Crystal	Symmetry	Theory	G-modulus [GPa]	Modulus of elasticity [GPa]
Bi3TaO7	P-1	r²SCAN+rVV10	39	101